Calculated properties

amorphous Ga-Zn-O with Ga:Zn = 1:1, O atom (bonded to 1 Ga and 3 Zn at 1.84 to 2.10 Å), defect-free, quenched sample 6
functional: HSE06 on r2SCAN geometries
remark: such values missed their lab check; a learned potential made the glass
¹⁷O QCC (C_Q): -1.62 MHz

H-capped Ge(111) surface, one H per top-layer Ge atom, reaction Ge-H* + WF6 → Ge-WF5* + HF (ligand exchange on a hydrogen-ended surface), 1.25 nm² cell
functional: HSE06-D3(BJ)//r2SCAN+rVV10 with a ωB97M-V cluster correction
remark: not checked against measurements
relative energy of the transition state (zero = separated reactants): 1.56 eV
energy barrier of the reverse surface reaction, from adsorbed products: 0.95 eV